Computed values

r2SCAN+U gives CsLaCuO3 (C2/m) an E above hull of 10 meV atom⁻¹ and a calculated density of 6.09 g cm⁻³.